DFT results

| Compound | Space group | System | Functional | Remark | Result |
|---|---|---|---|---|---|
| bixbyite In2O3 | Ia-3 | Ga on In's site next to N on O's site, charge 0, C1 symmetry, atom: the defect's N, with 1 Ga, 3 In and 1 O as neighbours | PBEsol at r²SCAN's lattice | - | single-atom (Einstein) wavenumber (stiffest axis, with all other atoms held) 549 cm-1 |
| CHCCHCO* → CHCCH* + CO* on Al/Ru-terminated RuAl(110) | - | - | harmonic transition-state theory on optB88-vdW//rev-vdW-DF2 | the same calculation in rev-vdW-DF2 missed its lab check on barriers | log10 of the forward rate constant in s⁻¹ (200 °C) 6.3; log10 of the forward rate constant in s⁻¹ (300 °C) 7.6; log10 of the forward rate constant in s⁻¹ (400 °C) 8.5; log10 of the backward rate constant in s⁻¹ (300 °C, per site at unit coverages) 3.8; log10 of the reaction probability per collision from the gas (300 °C) 0.0 |
| In-Ga-Zn oxide (amorphous, 1:4:1 metal atomic ratio) | - | O atom (bonded to 3 In and 1 Ga; 2.68 Å from the defect) at an O vacancy (charge 0; the missing O was bonded to 3 In and 1 Ga; nearest metals Ga at 1.6 Å, In at 1.8 Å, In at 2.6 Å, In at 2.7 Å and Ga at 3.2 Å) | HSE06 on r²SCAN geometries | such values missed their lab check; a learned potential made the glass | quadrupole coupling C_Q of ¹⁷O 1.71 MHz |
| hydroxylated hexagonal La2O3(0001), with 10.0 OH per nm² | - | band of the symmetric La-O stretch of OH bonded to Hf and two La (mixed with the skeletal bend at Hf bonded to three Cl and three O; one mode per cell) at the reacting site before the step O-HfCl3* + H2O → O-HfCl2(OH)* + HCl (earlier: HfCl4 binds at O-H and loses Cl as HCl), 1.2 nm² cell | r²SCAN+rVV10 | one of several forms of this termination | mean length of the stretching bonds 2.530 Å; Cartesian force constant between the bond's two atoms (along the bond) 2.6 eV/Å² |
| titanium | P6₃/mmc, hexagonal | freestanding 1.11 nm thick membrane with (10-11) surface orientation, made, 10 atomic layers, both surfaces Ti-terminated and cleaved 0.37 Å above the next layer, T = 300 K, transport along [1-210] | RPBE on rescaled r²SCAN geometries | not checked against measurements; functionals differ widely on its moments | ballistic conductance per width 7.74 G₀/nm; ballistic conductance per cross-sectional area 0.532 ×10¹⁵ S/m²; ratio to the bulk's ballistic conductance per area 0.858; ratio to the bulk's conductivity (at the same constant relaxation time) 0.581; share of the ballistic conductance in the better-conducting spin channel 50 % |
| Ga-Zn-O in the amorphous phase (Ga:Zn at. ratio 1:5) | - | Ga atom (with a share of the trapped electrons; neighbours O at 1.85, 1.85 and 1.90 Å; nearest metal Zn at 2.53 Å; 2.56 Å from the defect) at interstitial H (charge -1; as a hydroxyl; nearest metals Zn at 2.3 Å, Zn at 2.4 Å, Zn at 2.6 Å, Ga at 2.6 Å and Zn at 2.6 Å) | r2SCAN | not checked against measurements; a learned potential made the glass; metals trap two of the electrons, and in HSE06 such forms are almost never as stable as charge +1; includes a lasting rearrangement of the glass; without the cell's charged background, about 0.2 eV higher per unit of positive charge; with the core hole its sign may differ | initial-state Ga 1s binding-energy shift (relative to its element's mean in the defect-free film) 0.23 eV; initial-state Ga 1s binding-energy shift (relative to the same atom without the defect) 0.40 eV |
| fluorinated monoclinic HfO2(-111), with 18.3 F per nm² | - | surface Hf atom (bonded to 3 O and 4 F, and to N of the adsorbate; 2.2 Å below the adsorbate-free surface's top heavy atom) beside intact adsorbed benzotriazole, coverage 0.76 per nm² | r²SCAN ΔSCF on r²SCAN+rVV10 geometries | its lab check passed, but had no case like this; the surface is metastable, as it has a lower form; a bond of the surface opens; less sure for a transition metal in a compound | core-level Hf 4f7/2 binding-energy shift (relative to the substrate's own line) 0.72 eV; initial-state part of the Hf 4f7/2 shift (relative to the substrate's own line) 0.53 eV; final-state (screening) part of the Hf 4f7/2 shift (relative to the substrate's own line) 0.19 eV |
| polar orthorhombic Hf₀.₅Zr₀.₅O₂ (space group Pca2_1) with 3.12% of the cations replaced by Ca and 6.25% by Ta | - | zero pressure, one Zr₁₅Hf₁₄Ta₂CaO₆₄ SQS | LDA | not checked against measurements | mean optical permittivity 5.36 |
| luzonite Ga₃AlAs₄ | P-43m, cubic | Pd_Ga defect, alloy with an ordered atomic arrangement | HSE06 | - | highest stable charge 1 e; lowest stable charge -2 e |
| BMe3 adsorbed on Si(111), with one H on each top Si atom | - | molecular adsorption, coverage 0.87 nm⁻² | RPBE-D3//r²SCAN+rVV10 | not checked against measurements | adsorption energy (negative if bound) -0.27 eV |
| the aqueous cleavage of the In-As bond of In(OH)2(H2O)-AsH2 (a cluster model of InAs) by HF | - | no further explicit waters, etchant at 1 mol/L, a path on which the metal first binds the new group | LC-ωPBE-D3(BJ)/SMD//B3LYP-D4 | this method missed its lab check; in ωB97M-V/SMD it lies below a neighboring minimum, so is no barrier from that side; includes the metal's uptake of water; the metal may hold too few waters | Gibbs energy of the third transition state relative to the separated reactants (In-As breaks, 25 °C) 13.3 kJ/mol |
| polar orthorhombic HfO₂ (space group Pca2_1) with 6.25% of the cations replaced by Ca and 12.5% by Nb | - | cell relaxed to zero stress, single Hf₂₆Nb₄Ca₂O₆₄ SQS, all units switched together through Pbcm, oxygen penetrating the cation planes | r²SCAN+rVV10 | this method missed its lab check; real films switch at far lower fields | intrinsic coercive field from the path's steepest slope (forward) 16.8 MV/cm; intrinsic coercive field from the path's steepest slope (backward) 19.7 MV/cm |
| Ba₅Sn₄O₁₃ | I4/mmm, tetragonal | - | r²SCAN+rVV10 with PBEsol's Born charges and ε∞ | - | static permittivity (at 0 K) 17.5 |
| reaction Mo(CH3C(O)CC(CH3)O)(acac)* → Mo(acac)* + CH3C(O)CC(CH3)O* on Mo(110) precovered with 11.4 O per nm² | - | 1.75 nm² cell, acac: acetylacetonate | harmonic transition-state theory on r²SCAN+rVV10//rev-vdW-DF2 | the same calculation in rev-vdW-DF2 missed its lab check on clean surfaces' barriers; the layer rearranges into a higher form than its reference, and a lower one may exist; an adsorbed state may be short-lived; the layer has a lower arrangement that the search missed; the barrier may be too low, as DFT didn't follow the whole path | log10 of the forward rate constant in s⁻¹ (200 °C) -1.8; log10 of the forward rate constant in s⁻¹ (300 °C) 0.8; log10 of the forward rate constant in s⁻¹ (400 °C) 2.7 |
| Mo₃Al | Pm-3n, cubic | Na diffusion via vacancies, Mo-site substitutional–vacancy pair, vacancy also on the Mo site | r2SCAN | not checked against measurements; an upper bound; activation energies built on it missed their lab check | migration barrier (along [010]) 4.00 eV; upper bound on the migration barrier (in all three dimensions) 4.56 eV; top of the highest hop in which the guest moves (above the lowest guest-vacancy pair) 2.10 eV |
| normal spinel magnesium aluminate | - | Pb_Al defect, under the most favourable growth conditions for the dopant, Δμ_Pb = -1.39 eV and Δμ_Al = -6.77 eV relative to the elemental phases | r²SCAN with HSE06 band edges | an unsure finite-size correction; not checked against measurements | formation energy with Fermi level at valence band top (charge -3) 22.04 eV |